First-principles data

compound	symmetry	case	functional	remark	Ru-Si bond length (most elongated bond of this type) under a tensile strain of 9% [Å]	Ru-Si bond length (most elongated bond of this type) under a tensile strain of 12% [Å]	Ru-Si bond length (most elongated bond of this type) under a tensile strain of 15% [Å]	Ru-Si bond length (most elongated bond of this type) under a tensile strain of 18% [Å]	Ru-Si bond length (most elongated bond of this type) under a tensile strain of 21% [Å]	Ru-Si bond length (most elongated bond of this type) under a tensile strain of 24% [Å]
RuSi	Pm-3m	in uniaxial strain normal to (111), lateral lattice held	r2SCAN meta-GGA	past the first instability in r2SCAN	2.750	2.826	2.901	2.977	3.053	3.128